Computed values

| crystal | system | functional | remark | result |
|---|---|---|---|---|
| bare Ru(0001) slab | reaction [C4H9S]* + Ru(acac)2(CO)2 → [C4H9S]Ru(acac)2(CO)* + CO (Ru(acac)2(CO)2 = bis(acetylacetonato)dicarbonylruthenium) at a full inhibitor layer of butanethiol (bound by BuSH → C4H9S* + ½ H2; 5.7 per nm²), less one molecule per cell,, 1.57 nm² cell | rev-vdW-DF2//r²SCAN+rVV10 | not checked against measurements; from a constrained structure, not a true saddle | TS energy relative to separated reactants 4.46 eV; surface reaction barrier starting from the adsorbed state 5.14 eV |
| amorphous HfO$_2$ with 6.7 OH/nm² | HfI4 adsorbed on a full inhibitor layer of (dimethylamino)trimethylsilane (bound by SiMe3(NMe2) + H* → SiC3H9* + C2H7N; 2.5 per nm²), less one molecule per cell,, 1.19 nm² cell | transition-state theory on HSE06-D3(BJ)//r²SCAN+rVV10 | not checked against measurements; it binds more strongly between the inhibitors; one patch of a glass that a learned potential made; with estimated vibrations | lg(k$_{des}$/s⁻¹), molecular desorption, T = 150 °C -5.5; lg(k$_{des}$/s⁻¹), molecular desorption, T = 250 °C -0.9; lg(k$_{des}$/s⁻¹), molecular desorption, T = 350 °C 2.2 |